DFT results

Crystal	Case	Method	Remark	Result
PO⁺ + Br + 2e⁻ channel in electron ionization of gaseous POBr	-	B2GP-PLYP-D3(BJ)//ωB97X-D3(BJ)	not checked against measurements	thermochemical threshold energy at 0 K 11.39 eV
amorphous ternary oxide containing gallium and zinc in a mole ratio of 2 to 1	H atom (neighbours Ga at 1.62 Å (which has 3 O), Ga at 1.75 Å (4 O); nearest O at 2.53 and 2.58 Å) at an O vacancy holding one H (charge 0; as H on metal; the missing O was bonded to 2 Ga and 1 Zn; nearest metals Ga at 1.6 Å, Ga at 1.8 Å, Zn at 2.1 Å, Ga at 3.2 Å and Ga at 3.3 Å)	r²SCAN	a learned potential made the glass; this form is never the stable one in HSE06	net s spin on the atom (in its PAW sphere) 0.000 electrons